| crystal | space group | case | method | remark | total magnetic moment per atom [μB per atom] |
|---|---|---|---|---|---|
| WV3O8 | Cmmm | - | GGA-PBEsol | - | 0.41 |
| CuNiCo | Fmm2 | - | LDA | - | 0.70 |
| Ni3FeB2 | Fmm2 | [010] axis strained uniaxially by +3% | LDA | not the ground state | 0.31 |
| DyPtBi | F-43m | - | LDA (VWN) | - | 1.61 |
| InMn2BiO6 | R3 | - | HSE | - | 0.80 |
| VSeO5 | Pnma | on the lattice of SnSeO5 | WC | - | 0.14 |
| TaDyO4 | P2/c | [010] axis strained uniaxially by -2% | r2SCANh | not the ground state | 0.83 |
| CrNaSiO4 | P213 | - | PBE+U | - | 0.43 |
| Zn2AuMn3 | Cmmm | [001] axis strained uniaxially by +1.6% | WC | - | 1.60 |
| NiCoFe6 | Amm2 | - | r²SCAN | - | 2.34 |
| V3Ca2RbO10 | P4/mmm | - | PBE+U | - | 0.00 |
| CrWCN | I-4m2 | - | LDA | - | 0.39 |